Ti4Ni15O24 in No. 8 / r2SCAN meta-GGA / largest local moment 1.60 Bohr magnetons / saturation magnetization 0.00 T / energy advantage of parallel spin alignment over the best alternative arrangement -139 meV per magnetic atom
Th2Mg3Cd in P63/mmc / r²SCAN+rVV10 / largest local moment 0.26 Bohr magnetons / saturation magnetization 0.00 T / absolute DOS spin polarization at E_F 0.00 % / energy advantage of parallel spin alignment over the best alternative arrangement -17 meV per magnetic atom